Mg2CrSbO6 (P21/m) was studied in r2SCAN+SOC, where its magnetic anisotropy constant K equals 0.049 MJ/m³ and its magnetocrystalline anisotropy (MCA) equals 0.031 meV per magnetic atom.